| Crystal | Space group | Theory | Remark | Result |
|---|---|---|---|---|
| hexagonal Au$_{4}$Mg$_{6}$Ba | P-6m2, #187 | r2SCAN | - | single-crystal elastic constant C11 87.7 GPa; single-crystal elastic constant C12 49.6 GPa; single-crystal elastic constant C13 48.6 GPa; single-crystal elastic constant C33 89.4 GPa; single-crystal elastic constant C44 27.6 GPa |
| NiCu3 | Imm2 | r2SCAN | - | single-crystal elastic constant C11 268 GPa; single-crystal elastic constant C12 112 GPa; single-crystal elastic constant C13 161 GPa; single-crystal elastic constant C22 315 GPa; single-crystal elastic constant C23 105 GPa; single-crystal elastic constant C33 275 GPa |
| monoclinic MnSr$_{5}$N$_{5}$ | C2/m, #12 | r2SCAN | - | single-crystal elastic constant C44 13.1 GPa; single-crystal elastic constant C55 25.4 GPa; single-crystal elastic constant C66 37.4 GPa; single-crystal elastic constant C15 0.4 GPa; single-crystal elastic constant C25 -3.3 GPa; single-crystal elastic constant C35 6.4 GPa |
| CrHf3Se8 | R-3m | r²SCAN+rVV10 | - | single-crystal elastic constant C11 99.9 GPa; single-crystal elastic constant C12 24.5 GPa; single-crystal elastic constant C13 17.6 GPa; single-crystal elastic constant C33 34.0 GPa; single-crystal elastic constant C44 4.0 GPa; single-crystal elastic constant C14 0.5 GPa |
| Mg(AsF6)2 | P-1 | r²SCAN+rVV10 | - | single-crystal elastic constant C44 20.8 GPa; single-crystal elastic constant C55 19.2 GPa; single-crystal elastic constant C66 22.9 GPa; single-crystal elastic constant C14 -5.5 GPa; single-crystal elastic constant C15 -3.3 GPa; single-crystal elastic constant C16 -0.7 GPa |
| monoclinic AlNdBa$_{2}$O$_{5}$ | P2$_{1}$, #4 | r2SCAN | - | single-crystal elastic constant C11 117 GPa; single-crystal elastic constant C12 51.7 GPa; single-crystal elastic constant C13 27.8 GPa; single-crystal elastic constant C22 147 GPa; single-crystal elastic constant C23 37.1 GPa; single-crystal elastic constant C33 121 GPa |
| orthorhombic CdBa$_{2}$S$_{3}$ | Pnma, #62 | r²SCAN+rVV10 | - | single-crystal elastic constant C44 25.5 GPa; single-crystal elastic constant C55 26.6 GPa; single-crystal elastic constant C66 32.3 GPa |
| CH3O4PZn | R-3 | r²SCAN+rVV10 | - | single-crystal elastic constant C11 80.7 GPa; single-crystal elastic constant C12 27.5 GPa; single-crystal elastic constant C13 20.8 GPa; single-crystal elastic constant C33 74.7 GPa; single-crystal elastic constant C44 32.4 GPa; single-crystal elastic constant C14 6.7 GPa |
| Mn3Si | Pmmn | r2SCAN | - | single-crystal elastic constant C44 68.9 GPa; single-crystal elastic constant C55 43.6 GPa; single-crystal elastic constant C66 67.2 GPa |
| Y5Co2B6 | R-3m | r2SCAN | - | single-crystal elastic constant C11 261 GPa; single-crystal elastic constant C12 40.7 GPa; single-crystal elastic constant C13 52.0 GPa; single-crystal elastic constant C33 148 GPa; single-crystal elastic constant C44 59.4 GPa; single-crystal elastic constant C14 0.6 GPa |
| tetragonal BiYOSe$_{2}$ | P4/nmm, #129 | r²SCAN+rVV10 | - | single-crystal elastic constant C11 143 GPa; single-crystal elastic constant C12 57.0 GPa; single-crystal elastic constant C13 36.6 GPa; single-crystal elastic constant C33 80.7 GPa; single-crystal elastic constant C44 8.5 GPa; single-crystal elastic constant C66 77.4 GPa |
| Tl2TeS3 | Pnma | r²SCAN+rVV10 | - | single-crystal elastic constant C11 27.4 GPa; single-crystal elastic constant C12 20.6 GPa; single-crystal elastic constant C13 9.8 GPa; single-crystal elastic constant C22 47.0 GPa; single-crystal elastic constant C23 20.3 GPa; single-crystal elastic constant C33 50.1 GPa |
| BaMn4O8 | I4/m | r²SCAN+U | - | single-crystal elastic constant C16 -30.9 GPa |
| monoclinic Sn$_{2}$NiF$_{6}$ | C2/c, #15 | r²SCAN+U | elastically unstable | single-crystal elastic constant C44 3.7 GPa; single-crystal elastic constant C55 6.1 GPa; single-crystal elastic constant C66 -26.8 GPa; single-crystal elastic constant C15 -0.9 GPa; single-crystal elastic constant C25 -0.1 GPa; single-crystal elastic constant C35 1.4 GPa |
| Ba3SrMo4O16 | P1 | r2SCAN | - | single-crystal elastic constant C45 4.0 GPa; single-crystal elastic constant C46 -1.6 GPa; single-crystal elastic constant C56 -2.6 GPa |
| monoclinic Zr$_{7}$Mg$_{5}$ | Cm, #8 | r2SCAN | - | single-crystal elastic constant C46 13.8 GPa |
| monoclinic FeMn$_{3}$Zr$_{2}$ | C2, #5 | r2SCAN | - | single-crystal elastic constant C11 182 GPa; single-crystal elastic constant C12 52.1 GPa; single-crystal elastic constant C13 35.1 GPa; single-crystal elastic constant C22 159 GPa; single-crystal elastic constant C23 44.0 GPa; single-crystal elastic constant C33 197 GPa |
| rhombohedral NiCo$_{3}$ | R-3m, #166 | r2SCAN | - | single-crystal elastic constant C11 408 GPa; single-crystal elastic constant C12 144 GPa; single-crystal elastic constant C13 112 GPa; single-crystal elastic constant C33 424 GPa; single-crystal elastic constant C44 76.7 GPa; single-crystal elastic constant C14 40.0 GPa |
| monoclinic InCuTeS | Cc, #9 | r²SCAN+rVV10 | - | single-crystal elastic constant C11 98.7 GPa; single-crystal elastic constant C12 35.2 GPa; single-crystal elastic constant C13 54.1 GPa; single-crystal elastic constant C22 98.4 GPa; single-crystal elastic constant C23 53.5 GPa; single-crystal elastic constant C33 82.8 GPa |
| monoclinic PdNi$_{3}$TiZrHfAs$_{4}$ | Pm, #6 | r2SCAN | - | single-crystal elastic constant C11 215 GPa; single-crystal elastic constant C12 102 GPa; single-crystal elastic constant C13 92.8 GPa; single-crystal elastic constant C22 226 GPa; single-crystal elastic constant C23 106 GPa; single-crystal elastic constant C33 260 GPa |
| YAg2ScSe4 | P2/m | r2SCAN | - | single-crystal elastic constant C46 -8.5 GPa |
| rhombohedral MoSrF$_{6}$ | R-3, #148 | r²SCAN+U | - | single-crystal elastic constant C15 -4.3 GPa |
| scheelite-type KTcO4 | I41/a | r2SCAN | - | single-crystal elastic constant C11 39.4 GPa; single-crystal elastic constant C12 18.6 GPa; single-crystal elastic constant C13 17.5 GPa; single-crystal elastic constant C33 39.8 GPa; single-crystal elastic constant C44 15.4 GPa; single-crystal elastic constant C66 15.5 GPa |
| triclinic PuK$_{2}$Cl$_{6}$ | P-1, #2 | r²SCAN+rVV10 | - | single-crystal elastic constant C24 0.5 GPa; single-crystal elastic constant C25 0.5 GPa; single-crystal elastic constant C26 0.3 GPa; single-crystal elastic constant C34 2.1 GPa; single-crystal elastic constant C35 0.7 GPa; single-crystal elastic constant C36 0.3 GPa |